compound	space group	method	remark	E$_f$ [eV/atom]	observed
Au$_2$CdZn$_3$AlGaS$_8$	P1	r2SCAN	-	-0.78	-
ordered Si$_{0.5}$Ge$_{0.5}$	P-6m2	PET-OMAD-S (machine-learned potential)	-	0.01	-
ordered Hf$_{0.5}$Zr$_{0.5}$S$_2$	P2/m	HSE06+D3(BJ)	-	-1.87	-
In$_2$AlGaS$_4$	I-42m	HSE06	-	-0.81	-
MoSi$_3$C$_4$	Cm	PBEsol	-	0.14	-
Ta$_2$VMnCo$_2$	C2/m	optPBE-vdW	-	-0.26	-
CsKAg$_2$O$_4$	C2	MS2	-	-0.79	-
Sc$_2$CF$_2$	R-3m	optB88-vdW	doubtful: it includes the strain energy of another functional's geometry	-2.64	-
SrYGa$_2$	Amm2	MS2	doubtful: it includes the strain energy of another functional's geometry	-0.47	-
HfRhPtGa	I-4m2	PET-OMat-S (machine-learned potential)	-	-0.91	-
Zr$_6$RhNi	Pm-3	r2SCAN	-	-0.19	-
SnZnTe$_2$	P3m1	rVV10	-	-0.24	-
LaRu$_2$Sb$_2$	I4/mmm	HSE06	-	-0.72	-
HfWSi$_2$C$_4$	P3m1	AM05	-	0.14	-
Ag2In2SSeTe2	C2, no. 5	r2SCAN+D3(BJ)	doubtful: it includes the strain energy of another functional's geometry	-0.42	-
La7Zn	Fm-3m	HSE06	doubtful: it includes the strain energy of another functional's geometry	0.00	-
ordered Al$_{0.8}$Ga$_{0.2}$	I4/m	r2SCAN	-	0.04	-
VP	I4$_1$md	RPA@r2SCAN	-	-0.85	VP (P63/mmc): formation enthalpy -255.2 kJ/mol (298 K, relative to red phosphorus)
In$_4$LaCd	P4/mmm	r2SCAN	-	-0.26	-
NiIr$_2$	P-3m1	RPA@PBEsol	doubtful: it includes the strain energy of another functional's geometry	0.04	-
Ta$_2$MoAsP$_2$	Amm2	r2SCAN+SOC	-	-0.76	-
Heusler YAg$_2$In	-	PBEsol	-	-0.42	-
NbZr2CN2	I4mm	optB88-vdW	doubtful: it includes the strain energy of another functional's geometry	-1.41	-
Zn4SSeTe2	No. 121	r2SCAN+D3(BJ)-ATM	-	-0.69	-
ordered Cd$_{0.5}$Hg$_{0.5}$S	P3m1	LDA	-	-0.47	-
Ca$_3$BeN$_2$O	P4/mmm	r2SCAN	-	-1.73	-
Ta3ZrC4	Pmmm	HSE06	-	-0.83	-
CaPb2Br6	R-3m	r2SCAN+rVV10	-	-1.65	-
ordered InBr$_{2.5}$Cl$_{0.5}$	P1	LDA	doubtful: it includes the strain energy of another functional's geometry	-1.15	-
CsLiZnO$_2$	P3m1	PBEsol	-	-1.46	-
ZnSiAsSb	Cc	PBEsol	-	-0.04	-
AlSiO$_3$	P-31m	HSE06	-	-2.81	-